[DFT (PBEsol)] α-cristobalite SiO2(101) slab bearing 4.9 single silanols (≡Si-OH) per square nanometer of surface, band of the torsion of OH bonded to Hf (one mode per cell) at the reacting site before the step Hf-O-H* + SiH(NMe2)3 → Hf-O-SiH(NMe2)2* + HNMe2 (earlier: HfCl4 binds at O-H and loses Cl as HCl, then H2O replaces the grafted group's Cl with OH, releasing HCl (three times)), 1.6 nm² surface cell (remark: not checked against measurements; less sure, as it couples to atoms that were held; rough, from few k-points): infrared intensity (per cell, summed over both in-plane directions) = 9.2 km/mol
[DFT (PBEsol)] NH2/NH-terminated β-Si3N4(0001) (6.0 NH2 nm⁻², 6.0 NH nm⁻²), band of the antisymmetric Si-N stretch of NH bonded to two Si (one mode per cell) at the reacting site after the step N-H* + Si(nPr)(OMe)3 → N-Si(nPr)(OMe)2* + MeOH, 1.5 nm² surface cell (remark: not checked against measurements; the product may have lower forms; rough, from few k-points): infrared intensity (per cell, summed over both in-plane directions) = 39 km/mol